Calculated properties

Formula; Space group; Case; Functional; Remark; Result
GeSi₃; P4̄m2; W dopant on a Si site, an ordered alloy, on the 1c site with 4 Si neighbours at a mean 2.36 Å; r²SCAN; the spin is unsure; "number of unpaired electrons in the 0 charge state 2; number of unpaired electrons in the -1 charge state 1; W local moment for q = 0 (PAW sphere) 1.49 Bohr magnetons; W local moment for q = -1 (PAW sphere) 0.79 Bohr magnetons"
amorphous SiO2 with 4.1 OH per nm²; -; "N atom (in a molecule with no bond to the surface; bonded to 2 H and C; accepting an H bond from O) of intact adsorbed aniline, coverage 0.69 per nm²"; r²SCAN on r²SCAN+rVV10 geometries; "one small patch, and a learned potential made the glass; the surface is metastable, as it has a lower form"; "ground-state Bader charge of N -1.27 e; atoms-in-molecules (AIM) charge on N with the core vacancy present and its charge counted -1.26 e; Bader electrons gained by the adsorbate upon core-hole creation (overestimates the charge transfer) 0.11"
aqueous conversion of [TaOF3(OH)(H2O)]⁻ (octahedral, singlet) to [TaF3(OH)3(H2O)]⁻ (pentagonal bipyramidal, singlet); -; balanced by liquid water; ωB97M-V/SMD//B3LYP-D4 with 12 explicit outer waters and a learned potential's vibrations; "not checked against measurements; unsure by about 10 kJ/mol"; standard Gibbs energy change at 25 °C 32.0 kJ mol⁻¹
free-standing (110) slab of tetragonal (P42/nmc) Hf₀.₅Zr₀.₅O₂ with 6 cation layers; -; indexed on a 3.6 × 3.6 × 5.2 Å cell, Hf and Zr in alternate planes, at +1.5% biaxial strain, bare, held to its symmetry; r²SCAN on r²SCAN+rVV10 geometries; not checked against measurements; relative energy of the identically strained bulk counterpart (unstrained monoclinic P21/c bulk taken as zero) 125.6 meV per cation
CH₃I(ads) on Rh(111); -; -; detailed balance with unit sticking on RPBE//rev-vdW-DF2; the same calculation in rev-vdW-DF2 missed its lab check on binding energies; "desorption rate constant at 200 °C, log10(k/s⁻¹) 12.2; desorption rate constant at 300 °C, log10(k/s⁻¹) 12.6; desorption rate constant at 400 °C, log10(k/s⁻¹) 12.9"
gas-phase reaction NbCl4(NHMe) → NbCl4 + NHMe; -; -; a collision-limit estimate on ωB97M-V//PBE0-D3(BJ); not checked against measurements; "log10 of an upper bound on the high-pressure rate constant in s⁻¹ at 200 °C -8.0; log10 of an upper bound on the high-pressure rate constant in s⁻¹ at 300 °C -3.3; log10 of an upper bound on the high-pressure rate constant in s⁻¹ at 400 °C -0.1"
a free-standing (0001) film of 7 cation layers cut from wurtzite (P63mc) GaN; -; bare; r²SCAN+rVV10; not checked against measurements; "polar displacement at the film center normalized to the bulk value (along the bulk polar direction) 92 %; abs. IP polar displacement, cations vs. anions, film center 0.000 Å; mid-slab polar offset of cations from anions in the direction of the positive surface 0.590 Å"
benzotriazole adsorbed on hydroxylated monoclinic HfO2(-111), with 2.3 terminal OH and 2.3 bridging OH per nm²; -; coverage 0.76 per nm², intact; HSE06-D3//r²SCAN+rVV10; not checked against measurements; adsorption energy E_ads (negative = exothermic) -1.77 eV
gas-phase dissociation GaH3(NCMe) → GaH3 + MeCN; -; NCMe: acetonitrile; CCSD(T)//ωB97X-D3(BJ); not checked against measurements; BDE at 0 K 0.59 eV
*CH₂CC → *CHCC + *H on the Al/Co-terminated CoAl(110) facet; -; -; harmonic transition-state theory on rev-vdW-DF2; this method missed its lab check on barriers; "log10(k_f/s⁻¹) at 200 °C 4.7; log10(k_f/s⁻¹) at 300 °C 6.0; log10(k_f/s⁻¹) at 400 °C 6.9; log10 of the reverse rate coefficient in s⁻¹ per surface site at 300 °C, for unit coverages of the reacting species 5.7"
gas-phase reaction AsMe2(OSiMe3) → AsMe2 + OSiMe3; -; -; a collision-limit estimate on r²SCAN-D4//PBE0-D3(BJ); not checked against measurements; "log10 of an upper bound on the high-pressure rate constant in s⁻¹ at 200 °C -18.8; log10 of an upper bound on the high-pressure rate constant in s⁻¹ at 300 °C -12.2; log10 of an upper bound on the high-pressure rate constant in s⁻¹ at 400 °C -7.5"
elemental silicon (Si); -; Na in an interstitial position, charge +1; r²SCAN + T-matrix; not checked against measurements; phonon-scattering resonance frequency f_res 8.0 THz
the reaction CH3O* → CH3* + O* on Ir(111); -; -; optB88-vdW//rev-vdW-DF2; not checked against measurements; reaction energy for separately adsorbed reactants and products -0.45 eV
rhodium aluminide (RhAl); Pm3̄m; Mg dopant on a Rh site; LAK + defect scattering theory; not checked against measurements; Δρ_0/c in the dilute limit 8.41 μΩ cm per at.%
ZnInGaO4; R3m; interstitial Li, ordered model, charge +1, no free-carrier scattering, 1e20 defects/cm³; PBEsol (partly with r²SCAN force constants) + T-matrix and Boltzmann transport; "the same calculation in r2SCAN missed its lab check on dopants that give free carriers; the defect's scattering is probably a little low; the real, disordered material conducts heat much less well"; "average inverse relaxation time for phonon-defect scattering at 0.5 THz 0.013 ns⁻¹; average inverse relaxation time for phonon-defect scattering at 1 THz 0.21 ns⁻¹; average inverse relaxation time for phonon-defect scattering at 1.5 THz 1.3 ns⁻¹; average inverse relaxation time for phonon-defect scattering at 2 THz 4.7 ns⁻¹; average inverse relaxation time for phonon-defect scattering at 3 THz 52 ns⁻¹; average inverse relaxation time for phonon-defect scattering at 4 THz 57 ns⁻¹"
aluminium arsenide (AlAs); -; H in an interstitial position next to an O dopant on an As site, in its lowest form at each charge; HSE06; not checked against measurements; "relaxation volume of the defect with charge +2, electron chemical potential at the VBM 3.7 Å³; relaxation volume in charge state +2 with the Fermi level at the conduction band minimum -2.9 Å³; lower bound over defect orientations of the formation energy change per unit tensile biaxial strain in the (001) plane, charge +2, Fermi level at VBM -54 meV/%; biaxial strain coefficient of the defect formation energy ((001) plane, tensile positive), highest value over all orientations, charge state +2, Fermi energy at the valence-band edge 53 meV/%; lowest slope of formation energy vs. tensile strain among defect orientations, uniaxial stress along [110], charge +2, Fermi level at the valence band maximum -28 meV/%; max. dE_f/dε over orientations (uniaxial stress ∥ [110], tensile ε > 0, q = +2, E_F = E_VBM) 70 meV/%"
*N(CH₃)₂ → *CH₃NCH₂ + *H on the Al/Ir-terminated IrAl(110) facet; -; -; harmonic transition-state theory on RPBE//rev-vdW-DF2; -; "log10(k_f/s⁻¹) at 200 °C 8.8; log10(k_f/s⁻¹) at 300 °C 9.5; log10(k_f/s⁻¹) at 400 °C 10.0; log10 of the reverse rate coefficient in s⁻¹ per surface site at 300 °C, for unit coverages of the reacting species 4.5"
amorphous In-Ga-Zn oxide (In:Ga:Zn = 1:3:6); -; "Zn atom (with a share of the trapped electrons; neighbours O at 2.02, 2.05 and 2.07 Å; nearest metal Zn at 2.51 Å; 5.13 Å from the defect) at interstitial H (charge -1; as a hydroxyl; nearest metals Zn at 2.5 Å, Zn at 2.6 Å, Zn at 2.7 Å, Ga at 2.8 Å and Ga at 2.8 Å)"; r²SCAN; "not checked against measurements; a learned potential made the glass; metals trap two of the electrons, and in HSE06 such forms are almost never as stable as charge +1; without the cell's charged background, about 0.2 eV higher per unit of positive charge; with the core hole its sign may differ"; "initial-state Zn 1s core-level shift (CLS) from the mean Zn binding energy in the defect-free film 0.87 eV; initial-state contribution to the Zn 1s binding energy shift, referenced to the same atom with no defect present 0.99 eV"
bond cleavage in isolated Mo(C₆H₆)(CO)₃⁻ giving Mo(C₆H₆)(CO)₂⁻ + CO; -; -; ωB97M-V//ωB97X-D3(BJ); not checked against measurements; dissociation energy D_0 1.25 eV
Os₂B₃; P6₃/mmc; r2SCAN structure; HSE06 + Boltzmann transport with a constant mean free path; the same calculation in r2SCAN missed its lab check; "effective carrier density derived from the magnitude of the averaged Hall coefficient at 295 K 2.15 ×10²² cm⁻³; 295 K Hall mobility per nm of MFP 1.83 cm² V⁻¹ s⁻¹"
6-atom Cu cluster on bare Si0.5Ge0.5(100), with buckled dimers (p(2×2)); -; lowest form found, unreacted with the surface; r²SCAN+rVV10; this method missed its lab check; "energy per atom to break the cluster up completely into isolated adatoms on the surface 0.46 eV; E/atom above the bulk metal 0.59 eV; cohesive energy per atom of the adsorbed cluster, including its bonding to the surface, vs. free atoms (positive = bound) 3.54 eV; E_4 + E_2 − E_N (adsorbed clusters, N the total number of atoms) 0.56 eV; E_3 + E_3 − E_N (adsorbed clusters, N the total number of atoms) 0.53 eV"
Si₃N₄/GaN(11̄00) stack; -; model's 2 N atoms bonded to three Ga and one H in the GaN in a stack; PBEsol on HSE06 geometries; "atoms' shifts narrowly missed their lab check; one small model of the interface"; "mean initial-state N 1s binding energy shift relative to the average in the GaN interior -0.02 eV; minimum initial-state ΔBE(N 1s) vs. mean line in the GaN interior -0.07 eV; max ΔBE(N 1s), initial state only, vs. the mean line inside the GaN 0.03 eV"
reaction WCl₅(OH)(g) → WCl₅(g) + OH(g); -; -; r²SCAN-D4//ωB97X-D3(BJ); not checked against measurements; BDE at 0 K 3.11 eV
a stack of amorphous SiO2 between Ru(0001) electrodes with 1.1 more O per nm²; -; interface 1; PBEsol; "one small model of the interface; the same calculation in HSE06 failed its lab check"; metal–dielectric conduction band offset (CBO) relative to E_F 2.79 eV